{"compound": "gaseous Zr(SiCl3)Cl3", "system": "name: trichloro(trichlorosilyl)zirconium", "method": "ωB97X-D3(BJ)", "Zr-Si distance [Å]": 2.679, "Zr-Cl distance (center to ligand) [Å]": 2.307, "smallest Cl-Zr-Cl angle [degrees]": 115, "largest Cl-Zr-Cl angle [degrees]": 116, "smallest Cl-Zr-Si angle [degrees]": 102, "largest Cl-Zr-Si angle [degrees]": 103}
{"compound": "reactant complex of the gas-phase reaction Zr(N(CH3)2)4 + cyclo[NHSiH2NHSiH2] → Zr(NHSiH2NHSiH2N(CH3)2)(N(CH3)2)3", "system": "singlet; second reactant: a molecular model of a silazane ring of two Si; surface modeled: silicon nitride", "method": "ωB97X-D3(BJ)", "Zr-Si distance (additional bond between the two reactants) [Å]": 2.79, "Zr-Si Mayer bond order (additional bond between the two reactants)": 0.31, "Zr-H distance (shorter additional bond between the two reactants) [Å]": 2.03, "Zr-H Mayer bond order (shorter additional bond between the two reactants)": 0.35, "Zr-H distance (longer additional bond between the two reactants) [Å]": 2.35, "Zr-H Mayer bond order (longer additional bond between the two reactants)": 0.18}
{"compound": "gaseous Zr(SiH3)4", "method": "PBE0-D3(BJ)", "Zr-Si distance (centre to ligand) [Å]": 2.742, "intrinsic atomic orbital charge on the central Zr [e]": 1.03, "Bader charge on the central Zr [e]": 1.62}